Compound & Symmetry & Theory & net magnetization [μ_B/atom] \\
\hline
Cs2TcBr5F & I4mm & r2SCAN+rVV10 & 0.00 \\